crystal  space group  case  functional  remark  energy of formation [eV]
AlMg2NaS4  I-42m  neutral missing Na atom, 64-atom simulation cell, with respect to the elemental phases  hybrid DFT (HSE06)  doubtful: it includes the strain energy of another functional's geometry  4.14
Zr2AuC  P63/mmc  neutral Zr vacancy, 32-atom cell, from the pure elements  MACE-MPA-0 (machine-learned potential)  -  3.93
Cd2OS  Cmc2_1  neutral missing Cd atom (4-fold site), 32-atom simulation cell, with respect to the elemental phases  SCAN+rVV10  doubtful: it includes the strain energy of another functional's geometry  4.39
Sn2Rh3Y  P6mm  neutral Rh-on-Sn antisite, 36-atom simulation cell, with respect to the elemental phases  DFT (PBEsol)  -  2.25
Rh3Ti5  P6_3/mcm  neutral missing Ti atom (8-fold site), 32-atom supercell, Ti-rich conditions  DFT (LDA)  doubtful: it includes the strain energy of another functional's geometry  1.86
AlPtLaO6  P312  neutral missing O atom, 27-atom simulation cell, with respect to the elemental phases  MACE-MPA-0 (machine-learned potential)  -  1.10
Cu2Sb2Se5  -  neutral Sb vacancy in a sheet, 36-atom cell, from the pure elements  DFT (r2SCAN)  -  1.11
Al5InAs3Sb3  P3m1  neutral missing As atom (next to 4 Al), 36-atom simulation cell, with respect to the elemental phases  vdW-DF-cx  doubtful: it includes the strain energy of another functional's geometry  3.49
Sn2ZnBeAs4  I-42m  neutral missing Zn atom, 32-atom simulation cell, with respect to the elemental phases  AM05  doubtful: it includes the strain energy of another functional's geometry  2.37
In5AuSc  P4/mmm  neutral In-on-Au antisite, 28-atom simulation cell, with respect to the elemental phases  r2SCAN+SOC  doubtful: it includes the strain energy of another functional's geometry  1.57
GaIn5P5As  Pmm2  neutral missing P atom (site 3 of 5), 24-atom simulation cell, with respect to the elemental phases  DFT (PBEsol)  doubtful  2.23
Pd5CrP  P4/mmm  neutral missing P atom, 28-atom simulation cell, with respect to the elemental phases  SevenNet-l3i5 (machine-learned potential)  -  2.82
Hf4S7Se  -  neutral missing S atom (site 4 of 7) in a sheet, 36-atom simulation cell, with respect to the elemental phases  hybrid DFT (HSE06)  doubtful: it includes the strain energy of another functional's geometry  4.22
Sr2OPo  P4/nmm  neutral missing O atom, 32-atom simulation cell, with respect to the elemental phases  LAK  doubtful: it includes the strain energy of another functional's geometry  6.54
fluorite-type BaF2  -  neutral He interstitial defect, 24-atom supercell, Ba-rich conditions  PET-OMat-S+D3(BJ) (machine-learned potential)  -  0.07
Zn2SSe  P1  neutral S vacancy (site 3 of 3), 36-atom cell, from the pure elements  DFT (r2SCAN)  -  4.10
Co2BaB2  I4/mmm  neutral C interstitial defect, 25-atom simulation cell, with respect to the elemental phases  r2SCAN+rVV10  -  0.91
RhZn15  P312  neutral B interstitial, 48-atom cell, Rh-rich  DFT (r2SCAN)  doubtful  2.19
Rh6NbZr  P6_3/mmc  neutral missing Zr atom, 48-atom simulation cell, with respect to the elemental phases  hybrid DFT (HSE06)  doubtful: it includes the strain energy of another functional's geometry  6.21
La2PdNi3As4  P-4m2  neutral Pd-on-Ni antisite (4-fold site), 30-atom cell, from the pure elements  DFT (PBEsol)  -  -0.50
InCr6Si  Pm-3  neutral missing Si atom, 32-atom simulation cell, with respect to the elemental phases  PET-OMat-S (machine-learned potential)  -  4.23
NbHf2TiO8  P1  neutral missing Hf atom (site 2 of 2), 36-atom simulation cell, with respect to the elemental phases  MACE-MPA-0 (machine-learned potential)  -  6.71
CuTlF3  I4/mcm  neutral missing Tl atom, 30-atom simulation cell, with respect to the elemental phases  DFT (r2SCAN)  -  2.71
YKRb2F6  P2_1/c  neutral Xe interstitial defect, 40-atom simulation cell, with respect to the elemental phases  r2SCAN+rVV10  doubtful: it includes the strain energy of another functional's geometry  1.13